Simulation summary

crystal & system & method & remark & result \\
\hline
Ge(111), with one Cl on each top Ge atom, after adsorbing 1.6 O per nm² & reaction 1/2 O2(g) → O(surface), 1.25 nm² cell & HSE06//r2SCAN+rVV10 & r2SCAN+rVV10 missed its lab check on metals; a rebuilt layer, which a real surface needn't reach & coverage-averaged reaction energy, 0 → this coverage -1.65 eV; avg. reaction energy, initial coverage 0.8 nm⁻², final coverage as stated -1.99 eV \\
clean 2×1-reconstructed Si(001) surface & band of the rock of SiH3 bonded to Ge (2 modes per cell) at the reacting site after the step SiH4(g) → SiH3* + H* (at neighbouring atoms of two dimers in one row (bare Ge and bare Ge)), 2.4 nm² cell & rev-vdW-DF2 & not checked against measurements; the product may have lower forms & IR intensity per cell with the field normal to the surface 0.6 km/mol \\
amorphous InGaO_x (In/Ga = 1/5) & Ga atom (bonded to 4 O; 3.81 Å from the defect) at interstitial H (charge -1; as a hydroxyl; nearest metals Ga at 2.2 Å, Ga at 2.3 Å, Ga at 2.3 Å, Ga at 2.6 Å and Ga at 2.7 Å) & DFT (r2SCAN) & such values missed their lab check; a learned potential made the glass; metals trap two of the electrons, and in HSE06 such forms are almost never as stable as charge +1; includes a lasting rearrangement of the glass & C_Q (e²qQ/h) of ⁷¹Ga 13.5 MHz; EFG asymmetry parameter η 0.73 \\
cleavage of the Ge–O bond by HF in water for the Ge(OH)$_{3}$-OSiH$_{3}$ cluster model of oxidized SiGe & 1 further explicit water, etchant at 1 mol/L, associative path & r2SCAN-D4/SMD//B3LYP-D4 & this method missed its lab check & ΔG‡(25 °C, largest rise from reactants or any earlier minimum) 35.2 kJ mol⁻¹; common logarithm of the transition-state theory (TST) rate per bond per second in 1 molar etchant at 25 °C 6.6 \\